{"formula": "O2_i molecule in a-In-Ga-Zn-O at an In:Ga:Zn atomic ratio of 4:2:3", "case": "at a site beside a void where it rests at charge 0 as a triplet O2 molecule, with O bonded to In at 2.51 Å, In at 2.64 Å, and O bonded to no metal", "xc": "HSE", "remark": "a learned potential made the glass; not checked against measurements, and a related check on crystals missed; one site in one model", "(0/−2) charge transition level below the CBM [eV]": 0.46, "(0/−1) charge transition level below the CBM [eV]": 0.76, "(−1/−2) charge transition level below the CBM [eV]": 0.17}